We ran r2SCAN on HfTiB4 in P6/mmm and found that its mean atomic volume is 9.2 Å³/atom. We ran r2SCAN on Sr18Ni6O29 in Pmmm and found that its calculated energy gap is 0.00 eV. When monoclinic WIrO₅ in P2₁/c, No. 14 is calculated with r2SCAN+rVV10 (remark: the magnetic order is undecided), the max. atomic moment is 0.41 Bohr magnetons, the μ_0M_s is 0.15 T, the absolute spin polarisation at the Fermi level is 41 % and the lowest energy among non-FM spin configurations, referenced to FM is 0.0 meV per magnetic atom. We ran r2SCAN+rVV10 on a (101)-oriented surface of tetragonal Bi₃CoCa₈N₃ in P4/mmm, No. 123 and found that its surface energy per unit area is 1.11 J/m². When monoclinic MnMo₂Hf in Cm, No. 8 is calculated with r2SCAN, the max. atomic moment is 3.20 Bohr magnetons, the μ_0M_s is 0.00 T, the absolute spin polarisation at the Fermi level is 0.00 % and the lowest energy among non-FM spin configurations, referenced to FM is -131 meV per magnetic atom. When tetragonal Bi₂PrO₄Cl in P4/mmm, No. 123 is calculated with HSE06 (remark: 4f levels left out), the calculated energy gap is 2.19 eV. We ran r2SCAN on ScCoPdSn in P4/nmm and found that its mean atomic volume is 16.3 Å³/atom. We ran r2SCAN+rVV10 on orthorhombic YC in Pna2₁, No. 33 and found that its mean atomic volume is 17.1 Å³/atom. When rhombohedral SnNiSb₂S₆ in R3, No. 146 is calculated with r2SCAN+rVV10, the magnetic moment per atom is 0.00 μB per atom. When trigonal Mn₃YO₅ in P3m1, No. 156 is calculated with r2SCAN, the bulk modulus B_0 is 143 GPa. As measured, SiO2 (alpha, P3121) has a formation enthalpy of -910.94 kJ/mol (298 K). We ran r2SCAN0 on cubic SiO₂ in P2₁3, No. 198 and found that its formation energy is -3.09 eV per atom. We ran r2SCAN+rVV10 on a (101)-oriented surface of triclinic TlCd₅O₇H₆F₅ in P1, No. 1 and found that its surface energy per unit area is 0.72 J/m². When tetragonal Cu₅Si₃ in I4/mmm, No. 139 is calculated with r2SCAN, the magnetic moment per atom is 0.00 μB per atom. We ran r2SCAN on a (112̄3)-oriented surface of rhombohedral Ru₃B in R3̄c, No. 167 and found that its electron work function is 4.88 eV. When monoclinic CuLaBa₃As₄ in P2/c, No. 13 is calculated with r2SCAN, the calculated minimum direct energy gap is 0.23 eV. When Li6LaAs3 in R3m is calculated with r2SCANh, the formation energy is -1.04 eV per atom. We ran HSE06 on orthorhombic MoMnKO₄F in Pna2₁, No. 33 and found that its calculated minimum direct energy gap is 3.41 eV and its calculated E_gap with SO coupling is 3.41 eV. We ran r2SCAN+rVV10 on rhombohedral IrAlMgNaO₆ in R3, No. 146 and found that its bulk modulus B_0 is 188 GPa. When orthorhombic GaBiO₃ in Cmcm, No. 63 is calculated with r2SCAN, the crystallographic density D_x is 9.09 g/cm^3, the ΔE vs. competing phases is 122 meV per atom and the cohesive energy (E_coh) is 4.31 eV per atom. We ran HSE06 on monoclinic Mg₂AgF₆ in C2/m, No. 12 and found that its calculated minimum direct energy gap is 2.76 eV. We ran r2SCAN+rVV10 on KAl2SbO6 in Cm and found that its crystallographic density D_x is 4.45 g/cm^3, its ΔE vs. competing phases is 9 meV per atom and its cohesive energy (E_coh) is 5.43 eV per atom. We ran r2SCAN on cubic Cu₃Pd₄V in Im3̄m, No. 229 and found that its shear modulus is 46 GPa and its elastic modulus is 127 GPa. When NaLi3Sr2S4 in P4/nmm is calculated with r2SCAN+rVV10, the crystallographic density D_x is 2.77 g/cm^3, the ΔE vs. competing phases is 24 meV per atom and the cohesive energy (E_coh) is 4.07 eV per atom. When rhombohedral RuCo₂BaO₅ in R3̄m, No. 166 is calculated with r2SCAN+U, the formation energy is -1.68 eV per atom.